Calculated properties

| compound | system | method | remark | Eth (thermochemical, 0 K) [eV] |
|---|---|---|---|---|
| gas-phase dissociative electron attachment e⁻ + AlHEt2 → AlHEt⁻ + C2H5 | - | PBE0-D3(BJ)//ωB97X-D3(BJ) | not checked against measurements | 2.17 |
| reaction InH3(NH3)(g) + e⁻ → InH2(NH3)⁺(g) + H(g) + 2e⁻ | - | B2GP-PLYP-D3(BJ)//ωB97X-D3(BJ) | not checked against measurements | 8.65 |
| dissociative attachment of a free electron to MoO2I2 (gas phase, products MoOI2⁻ and O) | - | CCSD(T)//ωB97X-D3(BJ) | not checked against measurements; some of this molecule's thresholds have a large triples correction | 3.76 |
| reaction ZrClI(g) + e⁻ → ZrCl(g) + I⁻(g) | - | PBE0-D3(BJ)//ωB97X-D3(BJ) | not checked against measurements; a ground state's spin is unsure | 0.88 |
| gas-phase dissociative ionization e⁻ + InH3(py) → InH3 + pyridine⁺ + 2 e⁻ | py: pyridine | B2GP-PLYP-D3(BJ)//ωB97X-D3(BJ) | not checked against measurements | 10.00 |
| dissociative attachment of a free electron to ZrCl(NH2)2 (gas phase, products Zr(NH2)2⁻ and Cl) | - | CCSD(T)//ωB97X-D3(BJ) | not checked against measurements | 4.85 |
| gas-phase dissociative ionization e⁻ + tBuSH → (CH3)2CSH + CH3⁺ + 2 e⁻ | parent molecule: tert-butanethiol | B2GP-PLYP-D3(BJ)//ωB97X-D3(BJ) | not checked against measurements | 13.17 |
| gas-phase dissociative electron attachment e⁻ + Nb(NtBu)(OH)3 → Nb(NtBu)(OH)2⁻ + OH | - | PBE0-D3(BJ)//ωB97X-D3(BJ) | not checked against measurements | 4.33 |
| gas-phase dissociative electron attachment e⁻ + YMeCl2 → YMeCl + Cl⁻ | - | PBE0-D3(BJ)//ωB97X-D3(BJ) | not checked against measurements | 1.73 |
| gas-phase ion-pair formation e⁻ + CH2tBu → CH3C(CH)(CH3)2⁺ (rearranged) + H⁻ + e⁻ | parent molecule: neopentyl radical | ωB97M-V//ωB97X-D3(BJ) | not checked against measurements; unsure, as CCSD(T) disagrees | 8.89 |
| reaction SiHF(g) + e⁻ → SiH⁺(g) + F(g) + 2e⁻ | - | PBE0-D3(BJ)//ωB97X-D3(BJ) | not checked against measurements | 14.03 |
| F⁺ fragment ion production via e⁻ + MoO2F → MoO2 + F⁺ + 2e⁻ in the gas phase | - | ωB97M-V//ωB97X-D3(BJ) | not checked against measurements | 23.28 |